Calculated properties

WSi2 (C11b) (211) twin boundary with Ta on W sites, one solute per 0.85 nm² of boundary area | r²SCAN (remark: not checked against measurements) | segregation energy from a substitutional site in bulk WSi2 (negative if bound) (most stable site) -0.29 eV
unsupported (11-20) film of hexagonal (P-3m1) La2O3, 9 cation layers thick, indexing cell: 3.9 × 3.9 × 6.1 Å, adsorbates: none | r2SCAN+rVV10 (remark: not checked against measurements; the k-mesh can miss a band edge) | electron affinity (from the bulk band edge, mean of both faces) 0.15 eV
bare Si(100), with buckled dimers (p(2×2)), N atom (in C4H12NSi; bonded to 2 C and Si, and to Si of the surface) of reacted SiH2(NEt2)2 (split into C4H12NSi (on Si) and C4H10N (on Si)), coverage 0.42 per nm² | r2SCAN ΔSCF on r2SCAN+rVV10 geometries (remark: its lab check passed, but had no case like this; other products may be lower) | core-level N 1s binding energy (from the vacuum level of the adsorbate-free surface, calibrated to one measured line) 405.12 eV
CH3N(CH3)CH2C(CH3)O on Al/Ni-terminated NiAl(110) with 6.4 preadsorbed O atoms/nm², 0.94 nm² surface supercell | rev-vdW-DF2 (remark: the surface itself rearranges; the layer rearranges into a higher form than its reference, and a lower one may exist; the search may have missed a lower arrangement of the layer) | net Bader charge on the adsorbate -1.17 e | work function change on adsorption -1.46 eV | highest harmonic wavenumber of the adsorbate 3059 cm-1
polar orthorhombic (Pca21) HfO2 with K on 6.25% of the cation sites and compensating vacancies on 4.69% of the O sites, stress-free, one quasi-random Hf30K2O61 cell, single domain, axis 1 the long one and 3 along the polarization as counted from fluorite | r2SCAN+rVV10 (remark: the polar phase is strongly distorted) | clamped-ion piezoelectric constant e33 0.33 C/m² | internal-strain part of the piezoelectric constant e33 -1.37 C/m² | clamped-ion elastic constant C33 427 GPa
beta-Ga2O3 (space group C2/m), Bi on Ga's site, charge +1, spin 1/2, on the Ga site with 6 O at a mean 2.00 Å, about Cs symmetry, nucleus: Ga with 6 O at 1.93 to 2.09 Å, 5.52 Å from the atom with the most spin, mean of 2 alike | DD-PBE0 on HSE06 geometries (remark: the isotropic part lacks core polarization) | isotropic ⁶⁹Ga hyperfine coupling a 13.0 MHz | axial ⁶⁹Ga hyperfine coupling b (A∥ = a + 2b) 0.17 MHz
the reactant complex of the gas-phase insertion MoOCl4 + GeH2 → MoO(GeH2Cl)Cl3, singlet | ωB97X-D3(BJ) | entropy at 298 K and 1 bar relative to the separated reactants -151.1 J/(mol K) | Mo-H distance (additional bond between the two reactants) 2.06 Å | Mo-H Mayer bond order (additional bond between the two reactants) 0.32 | total Hirshfeld charge on the first reactant's atoms 0.07 e
β-Si3N4(0001) with Cl and NH coverages of 6.0 and 6.0 nm⁻², etch step (*N)2(*NH)SiCl + HF(g) + H2O(g) → (*N)2SiClF + *NH2 + H2O(g) (HF breaking the Si-N back bond (to *NH), with H2O as the proton's relay), 1.50 nm² supercell | r2SCAN+rVV10 | zero-point correction to the activation barrier (from the adsorbed state) 0.01 eV | zero-point correction to the transition-state energy (relative to the separated reactants) 0.16 eV | zero-point correction to the co-adsorption energy of both molecules before reaction 0.15 eV
In-Ga-Zn oxide (amorphous, 1:1:4 metal atomic ratio), In atom (with a share of the trapped electrons; neighbours O at 2.07, 2.18, 2.41, 2.46 and 2.55 Å; nearest metal In at 2.94 Å; 3.82 Å from the defect) at interstitial H (charge -1; as a hydroxyl; nearest metals Zn at 2.5 Å, Zn at 2.5 Å, Zn at 2.5 Å, Zn at 2.8 Å and Ga at 3.2 Å) | HSE06 on r2SCAN geometries (remark: such values missed their lab check, which had only other elements; a learned potential made the glass; it may ionize in a larger cell; metals trap two of the electrons, and in HSE06 such forms are almost never as stable as charge +1) | quadrupole coupling C_Q of ¹¹⁵In -385 MHz | field-gradient asymmetry η 0.53
w-aluminum nitride, Mg_Al-H_i associate, charge +1, spin 1/2, about Cs symmetry, nucleus: Mg with 4 N at 1.98 to 2.23 Å, part of the defect, 2.23 Å from the atom with the most spin | HSE06 (remark: the isotropic part lacks core polarization) | isotropic ²⁵Mg hyperfine coupling a 10.6 MHz | axial ²⁵Mg hyperfine coupling b (A∥ = a + 2b) -1.86 MHz
third intermediate, H3PO4(aq) cleavage of Si-N in SiF3-N(CH3)SiH3 (cluster model of SiCN), 3 further explicit waters, etchant at 1 mol/L, associative path; at this point: adduct | B3LYP-D4/C-PCM | Si-N distance (bond to the leaving group) 1.954 Å
GaAs (space group F-43m), interstitial Be at the Ga core of the 30° Shockley partial, Burgers vector 1/6⟨112⟩, line along ⟨110⟩, glide plane (111), core structure: glide set, with its core atoms paired along the line, one defect per 16.0 Å of line | HSE06 on r2SCAN geometries (remark: the same calculation in r2SCAN missed its lab check in Si; the core shifts or is rebuilt, so it depends on the defects' spacing; includes the potential of a charged line, which depends on the cell) | binding energy to the dislocation (positive if they attract, charge +2) 1.43 eV
reaction TiCpCl3* + H* → TiCl3* + CpH* on Si/Ti-terminated Ti5Si3(0001) | RPBE//rev-vdW-DF2 (remark: this method puts whole depositions too far uphill; the program warned about an electronic state) | reaction energy (each species adsorbed separately) 0.08 eV
pristine (111) facet of Ir, ordered monolayer of the amine C8H19N (R-NH2 → RNH2*, R = octyl), 5.24 molecules/nm², 1 per cell | rev-vdW-DF2 (remark: this kind of calculation missed its lab check; such tilts were far too large) | tilt of the tails from the surface normal 14 degrees
gaseous CBr3I, name: tribromoiodomethane | binary-encounter-Bethe (BEB) theory on G0W0 levels//ωB97X-D3(BJ) (remark: this method missed its lab check) | peak total electron-impact ionization cross section 20.1 Å²
amorphous ternary oxide containing indium and zinc in a mole ratio of 1 to 2, Zn atom (bonded to 4 O; to 5 O without the defect; 3.87 Å from the defect) at an O vacancy holding one H (charge -1; as H on metal; the missing O was bonded to 4 Zn; nearest metals Zn at 1.7 Å, Zn at 1.8 Å, Zn at 2.3 Å, Zn at 3.2 Å and Zn at 3.4 Å) | r²SCAN (remark: not checked against measurements; a learned potential made the glass; it may ionize in a larger cell; metals trap two of the electrons, and in HSE06 such forms are almost never as stable as charge +1; includes a lasting rearrangement of the glass; without the cell's charged background, about 0.2 eV higher per unit of positive charge; with the core hole its sign may differ) | initial-state Zn 1s binding-energy shift (relative to its element's mean in the defect-free film) 0.22 eV | initial-state Zn 1s binding-energy shift (relative to the same atom without the defect) 0.14 eV
diamond-cubic germanium, Ni_Ge, most stable geometry for each charge state | DD-r2SCAN (remark: the spin is unsure) | relaxation volume (charge 0) -7.3 Å³ | slope of the formation energy with tensile biaxial strain in the (001) plane (charge 0, minimum over orientations) 28 meV/% | slope of the formation energy with tensile biaxial strain in the (001) plane (charge 0, maximum over orientations) 75 meV/% | slope of the formation energy with tensile strain under uniaxial stress along [110] (charge 0, minimum over orientations) 14 meV/% | slope of the formation energy with tensile strain under uniaxial stress along [110] (charge 0, maximum over orientations) 37 meV/%
amorphous ternary oxide containing gallium and zinc in a mole ratio of 1 to 2, O atom (bonded to 4 Zn; 3.19 Å from the defect) at an O vacancy (charge 0; the missing O was bonded to 1 Ga and 2 Zn; nearest metals Ga at 1.5 Å, Zn at 1.5 Å, Zn at 1.9 Å, Ga at 3.0 Å and Zn at 3.3 Å) | HSE06 on r2SCAN geometries (remark: such values missed their lab check; a learned potential made the glass) | quadrupole coupling C_Q of ¹⁷O 0.49 MHz
RuSi (space group Pm-3m), Nb migration by the vacancy mechanism, on Ru's site, paired with a vacancy of Ru | PBEsol on r2SCAN geometries (remark: not checked against measurements; an upper bound; activation energies built on it missed their lab check) | migration barrier (in all three dimensions) 3.34 eV | top of the highest hop in which the guest moves (above the lowest guest-vacancy pair) 2.32 eV
lanthanum-doped ZrO2, monoclinic P21/c polymorph, 6.25% cation-site substitution, 1.56% of O sites vacant as compensation, +3% biaxial strain relative to the polar phase's (001) plane, lowest-energy orientation for this phase, one Zr30La2O63 SQS cell | LDA (remark: not checked against measurements) | energy relative to the polar Pca21 film -73.5 meV per formula unit
amorphous In-Zn oxide (In:Zn = 2:1), In atom (bonded to 4 O; to 5 O without the defect; 1.98 Å from the defect) at an O vacancy (charge 0; the missing O was bonded to 3 In; nearest metals In at 1.6 Å, In at 2.0 Å, In at 2.4 Å, Zn at 3.1 Å and In at 3.5 Å) | HSE06 on r2SCAN geometries (remark: such values missed their lab check, which had only other elements; a learned potential made the glass) | quadrupole coupling C_Q of ¹¹⁵In 151 MHz
reaction Ru(tmm)(CO)3* → Ru(CO)3* + tmm* on Al-terminated RuAl(100) precovered with 14.9 Al per nm², 1.61 nm² cell, tmm: trimethylenemethane | optB88-vdW//rev-vdW-DF2 (remark: the same calculation in rev-vdW-DF2 missed its lab check on clean surfaces' barriers; the barrier may be far too high, as the path may not begin at the reactant's lowest pose; the surface itself rearranges; the layer is metastable; the path may rise further; only an estimate, as no saddle converged) | energy of the transition state relative to the gas-phase reactant -1.80 eV
cubic indium oxide, Hf_In-O_i associate, charge 0, spin 1/2, on the In site with 6 O at a mean 2.19 Å, about C1 symmetry, nucleus: In with 6 O at 2.09 to 2.22 Å, 3.8 Å from the atom with the most spin | HSE06 (remark: this charge is never the stable one) | quadrupole coupling eQVzz/h of ¹¹⁵In 146 MHz | field-gradient asymmetry η 0.79 | net spin on the atom (in its Voronoi cell) 0.001 electrons | net s spin on the atom (in its PAW sphere) -0.002 electrons | net d spin on the atom (in its PAW sphere) 0.002 electrons
F-43m BAs with [Sn_B] = 2.3×10²¹ cm⁻³ (6.25% of B sites), neutral dopants in a periodic supercell, undoped r2SCAN lattice parameters, without SOC | TASK on r2SCAN geometries (remark: the same calculation in HSE06 missed its lab check) | calculated change in the band gap (undoped host with as many electrons in jellium) -0.039 eV | optical effective mass (undoped host with as many electrons in jellium) 0.386 m_e | unscreened plasma energy (undoped host with as many electrons in jellium) 2.85 eV
Al7BN8 (space group Cm, monoclinic), Ni_Al, atomically ordered alloy, substitution at the 4b Wyckoff site, 4 neighbouring N atoms, average site–N distance 1.90 Å | DD-RSH-CAM (remark: this method missed its lab check) | lowest stable charge -2 e
single fluorine atom on a suspended single-layer 1H-MoS2 membrane with one sulfur atom missing from its upper side, permeation TS | r2SCAN+rVV10 (remark: bonds of the sheet break open) | harmonic wavenumber of the guest with the sheet held still (highest mode) 611 cm-1 | harmonic wavenumber of the guest with the sheet held still (2nd highest mode) 230 cm-1
NH2(ad) on a Ru(10-15) slab preloaded with 1.8 C5H4Et groups per nm², 1.69 nm² surface supercell | RPBE//rev-vdW-DF2 (remark: the same calculation in rev-vdW-DF2 missed its lab check on clean surfaces; the clean surface's cell may differ in width) | change in adsorption energy from the clean surface (positive if weaker) 0.26 eV
polar orthorhombic (Pca21) Hf0.25Zr0.75O2 with Mg on 3.12% of the cation sites and compensating vacancies on 1.56% of the O sites, stress-free, one quasi-random Zr24Hf7MgO63 cell, lowest unconstrained path found for polarization reversal in 32 formula units | r²SCAN (remark: not checked against measurements; its saddle is one of uniform reversal) | switching barrier 35.5 meV per formula unit
reaction of SiH2(CH3)2 with H2 to form SiH3CH3 and CH4 in the gas phase | ωB97X-D3(BJ) | reaction entropy at 298 K and 1 bar 14.5 J/(mol K) | zero-point contribution to the reaction enthalpy 14.4 kJ/mol
C substituting for O near the a-HfO2/a-InGaZnO4 interface, 6.7 Å into the a-InGaZnO4 from interface 1 | r²SCAN (remark: one site in one model; a metastable level in HSE06; the glass itself may hold the carrier; a nearby site is lower; a lower state of another sort isn't counted; includes a wider rearrangement of the stack; the same calculation in HSE06 missed its lab check) | transition level above valence band of amorphous InGaZnO4 (+3/+2) 0.48 eV
3C-SiC (space group F-43m), Ag on C's site, charge +3 | r2SCAN + T-matrix (remark: not checked against measurements; the defect's scattering is probably a little low; a charged defect's resonance can depend on the cell's size) | lowest resonant phonon-scattering frequency (sharp or broad, from the scattering phase shifts) 2.2 THz
rock salt magnesium oxide, Ni_Mg, spin magnetic moments of 1 and 2 μB in charge states +1 and 0, respectively | DD-r2SCAN (remark: the carrier changes its orbital on the way; such barriers missed their lab check, and real ones can be far lower) | Marcus capture barrier (hole capture at charge 0) 0.00 eV